Calculated properties

Within r²SCAN+D3(BJ), a sheet of NbSe5 [Cmcm] (3 layers) is found to have an average DOS within approximately ±0.2 eV of the Fermi level of 0.305 states/eV per atom.

Within PBEsol, SnMnTl₂Cl₆ [R3̄] (remark: not the ground state; without LO-TO splitting) is found to have a highest-frequency Γ mode without LO–TO splitting of 257 1/cm.

Within r²SCAN, the (100) surface of RhPd2Cu5 [I4/mmm] (5.7 Å film) is found to have a surface energy per unit area of 1.79 J/m2.

Within PET-MAD-S 1.6 (machine-learned potential), Hf4PdCu [P4/mmm] is found to have a lowest zone-centre optic mode frequency (negative when imaginary) of 58.65 1/cm.

A (100) slab of RhRuCaC₂ [I4̄m2] (14.8 Å slab) was studied in HSE06, where its calculated electronic band gap equals 0.00 eV.

Experimentally, PbTe (Fm-3m) has an ionisation energy of 5 eV (sum of gap and electron affinity). Within HSE06, the (11-20) surface of PbTe [P63/mmc] (13.5 Å film) is found to have an IP of 4.71 eV.

PoSe₃ [Im3̄m] was studied in WC, where its average DOS within approximately ±0.2 eV of the Fermi level equals 0.569 states/eV per atom and its Fermi velocity averaged over the Fermi surface equals 12.85 10⁵ m/s.

An iron-for-copper substitution (Fe_Cu) (next to 8 Cu and 4 Rh) in Cu₆NiRh [P4/mmm] (substitution level 1/24) was studied in PBEsol, where its average DOS within approximately ±0.4 eV of the Fermi level equals 0.748 states/eV per atom, its DOS spin polarization near EF equals -5.96 %, its net spin magnetisation per cell equals 4.298 Bohr magnetons and its largest atomic spin magnetic moment equals 2.948 Bohr magnetons.

Within HISS, a (100) slab of Hg₂BeTe₃ [Cmc2₁] (6.5 Å slab) is found to have an IP of 5.82 eV.

Within HSE06+D3, a 2D sheet of La₂SeF₂Cl₂ [R3̄m] (2 ML) is found to have a cleavage energy Ecl of 0.18 J/m2.

A (110) slab of half-Heusler NiTiGe [F4̄3m] (11.9 Å slab) was studied in PBEsol, where its electron affinity χ equals 4.07 eV.

Within HISS, a mercury-for-cadmium substitution (Hg_Cd) in a sheet of CdI₂ (substitution level 1/16) is found to have an IP of 7.29 eV.

Within HSE06, the (110) surface of MnP-type PtGe [Pnma] (7.8 Å film) is found to have a work function Φ of 4.79 eV.

Within PBEsol, Cu6Zn [R-3] is found to have a mean atomic volume of 11.6 A^3/atom.

Within SCAN+rVV10, a neutral strontium self-interstitial (Srᵢ) in YMg₄Sr₃ [P4/mmm] (32-atom supercell, referenced to the pure elements) (remark: doubtful: it includes the strain energy of another functional's geometry) is found to have a ΔEf of 2.23 eV.

Within HSE06, a neutral vacancy on the antimony sublattice (V_Sb) in Ag₂Na₄PSb [Amm2] (32 atoms/cell) is found to have a calculated largest energy gap near the Fermi level of 0.829 eV and a calculated gap between the highest occupied and lowest unoccupied levels of 0.000 eV.